According to DFT (r2SCAN), a thin film exposing the (101) face of PdZn (~9 Å thick, outermost Zn replaced by Mg) has an E_vac − EF of 4.2 eV.